DFT results

ZrPt₂Cu (#139)
functional: HSE
C13: 164.7 GPa
C33: 312.1 GPa
C44: 97.19 GPa
Poisson's ratio νH in the Hill approximation: 0.325
longitudinal sound speed in the polycrystalline material: 4.646 km/s
transverse sound velocity vt of the polycrystalline aggregate: 2.365 km/s